Simulation summary

crystal	symmetry	system	functional	remark	result
Ti(CH₃NCH₂) adsorbate on γ-phase TiAl(110) with Al termination	-	-	RPBE//rev-vdW-DF2	the same calculation in rev-vdW-DF2 missed its lab check	formation energy relative to Ti(s), CH₄(g), NH₃(g) and H₂(g) 2.04 eV
amorphous SiO₂ with a surface OH concentration of 4.1 × 10¹⁴ cm⁻²	-	etch step (*O)3SiF + HBr(g) → (*O)2SiBrF + *OH (HBr breaking the Si-O back bond), at the Si that starts bonded to F at 1.56, O at 1.61, O at 1.62 and O at 1.63 Å, whose 1.63 Å bond breaks, 1.45 nm² cell	HSE06-D3(BJ)//r2SCAN+rVV10 with a ωB97M-V cluster correction	not checked against measurements; one patch of a glass that a learned potential made; one site of one small amorphous model; the surface is metastable, as it has a lower form	E_ads = E(surface + reactant) − E(surface) − E(reactant) -0.56 eV; ΔE (separated reactants → product) -0.83 eV
third intermediate in the aqueous cleavage of the Si-N bond of Si(NH2)3-NHSi(OH)3 (a cluster model of silicon nitride) by HF2⁻	-	3 further explicit waters, etchant at 1 mol/L, associative path; at this point: adduct	ωB97M-V/SMD//B3LYP-D4	-	WBI of the Si–N bond to the leaving group 0.36; IAO atomic charge at the Si centre 1.77 e; partial charge on the leaving nitrogen from intrinsic atomic orbital analysis -0.98 e; WBI of the newly formed Si–F bond 0.49
CdI2-type HfS₂	-	Ru-on-Hf substitution	r2SCAN+rVV10 with HSE06 band edges	less sure for a partly filled d or f shell	(0/+) level relative to the valence band maximum 0.31 eV; (0/+) level's depth below the conduction band minimum 1.54 eV; (-/0) level relative to the valence band maximum 0.69 eV; (-/0) level's depth below the conduction band minimum 1.16 eV; (2-/-) level relative to the valence band maximum 1.18 eV; (2-/-) level's depth below the conduction band minimum 0.68 eV
a-In–Ga–Zn–O with cation ratio In:Ga:Zn = 4:1:1	-	H atom (of a hydroxyl; nearest O at 0.987 and 1.69 Å; its O has In at 2.12 Å (which has 6 O), In at 2.27 Å (4 O), In at 2.48 Å (6 O)) at interstitial H (charge -1; as a hydroxyl; nearest metals In at 2.3 Å, Zn at 2.4 Å, In at 2.5 Å, Zn at 2.5 Å and In at 2.7 Å)	r²SCAN	such values missed their lab check, which had only other elements; a learned potential made the glass; it may ionize in a larger cell; metals trap two of the electrons, and in HSE06 such forms are almost never as stable as charge +1	²H C_Q 0.220 MHz; asymmetry parameter of the nuclear quadrupole interaction 0.08
a-InGaZnO₄ surface, OH coverage 6.9 nm⁻²	-	reaction O-AlMeCl* + H2O → O-AlCl(OH)* + CH4 (co-reactant's ligand exchange; following O-H* + AlMe2Cl → O-AlMeCl* + CH4; the grafted Al is bonded to one O and one OH of the surface), 1.16 nm² cell	r2SCAN+rVV10	one patch of a glass that a learned potential made; other bonds change too	ZPE correction to the activation barrier, relative to the adsorbed state -0.05 eV; ΔE_ZPE of the TS with respect to the separated reactants 0.06 eV; zero-point energy correction to the reaction energy from the separated reactants to the separated products 0.05 eV
Si	Fd-3m	ordered alloy with Se on 1 of 16 Si sites, neutral Si15Se cell of symmetry F-43m, in shear on (111) along [11-2], other stresses relaxed	r²SCAN	-	true shear stress τ at γ = 37.6% 6.76 GPa; true shear stress τ at γ = 38.5% 6.65 GPa; true shear stress τ at γ = 39.4% 6.65 GPa
interstitial C at the (211) twin boundary in θ-CuAl2	-	1.36 solute atoms per nm²	r²SCAN	may include another fault beside the boundary	nearest-neighbor C-Al distance (shortest) 2.07 angstrom; solute-induced expansion normal to the boundary (relative to the clean boundary) 0.02 angstrom